DFT results

We ran r²SCAN on the (101) surface of LaNiZn (space group Pnma) (remark: on (101), next to La and Ni) and found that its r2SCAN N2* dissociation barrier is 0.61 eV, its ETS for N2 dissociation in r2SCAN is -0.55 eV and its E_ads(dissociated N2, adjacent fragments, r2SCAN) is -1.94 eV.
We ran r²SCAN on TaMo3N6 (tantalum molybdenum nitride) (space group P6_3/mcm, #193) and found that its ΔEf is -0.57 eV per atom.
We ran r2SCAN+rVV10 on GdAg2RhC16N12 (space group Pm) (remark: the magnetic order is undecided) and found that its max. atomic moment is 6.88 μ_B, its magnetic polarization J is 0.17 T and its min(E_non-FM) − EFM is -1 meV per magnetic atom.
When the (110) surface of SrCuGa (space group P213) is calculated with r²SCAN, the E_surf is 0.86 J m-2.